DFT results

RuCoNiAl$_3$ (P4mm), +2% (001) biaxial strain, out-of-plane dimension fixed; DFT-PBEsol; E$_{strain}$: 12.61 meV atom⁻¹; avg. in-plane stress (+ = tension): 7.913 GPa